Simulation summary

thorite (thorium(IV) silicate), temperature: 300 by r2SCAN => κ$_L$ along the highest-κ direction at 300 K (r2SCAN, BTE) 17.76 W/(m·K), average LTC at 300 K excluding isotope scattering, from r2SCAN Boltzmann transport calculations 15.37 W/(m·K), proportion of heat-carrying phonon scattering due to four-phonon interactions in an r2SCAN BTE calculation at 300 K 4 %, mean free path above which phonons carry half of the heat at 300 K (Boltzmann transport, r²SCAN) 92.0 nm
perovskite TbRhO$_3$ by r2SCAN => κ$_L$ along the highest-κ direction at 300 K (r2SCAN, BTE) 6.32 W/(m·K), mean free path above which phonons carry half of the heat at 300 K (Boltzmann transport, r²SCAN) 22.0 nm, average LTC at 300 K excluding isotope scattering, from r2SCAN Boltzmann transport calculations 5.54 W/(m·K), proportion of heat-carrying phonon scattering due to four-phonon interactions in an r2SCAN BTE calculation at 300 K 21 %